[mBEEF] CsAcS2(11-20) slab in R3m, No. 160, 8.8 Å film (remark: doubtful: it includes the strain energy of another functional's geometry): specific surface energy = 0.5 J/m^2
[MACE-MPA-0 (machine-learned potential)] Na4HgP2(11-20) slab in R-3m, No. 166, 5.0 Å film: specific surface energy = 0.4 J/m^2
[EAM (force field)] W3Mo2Ni(0 1 0) slab in Amm2, No. 38, 8.1 Å film: specific surface energy = 2.6 J/m^2
[HISS] Ta6Nb5 in C2/m, (100) surface, 17.6 Å film (remark: doubtful: it includes the strain energy of another functional's geometry): specific surface energy = 2.8 J/m^2
[DFT-LDA] Ti4CuGa5(1 1 0) slab in P4/m, No. 83, 17.5 Å film (remark: doubtful: it includes the strain energy of another functional's geometry): specific surface energy = 2.3 J/m^2
[r2SCAN meta-GGA] Mo3GeSi5(0 1 0) slab in Imm2, No. 44, 9.6 Å film: specific surface energy = 2.9 J/m^2
[HSE12] BaSO4(0 0 1) slab in Pnma, No. 62, 7.1 Å film (remark: doubtful: it includes the strain energy of another functional's geometry): specific surface energy = 0.3 J/m^2
[DFT (PBEsol)] Zr3Ru2Si4 in C2/m, (010) surface, 4.0 Å film: specific surface energy = 2.2 J/m^2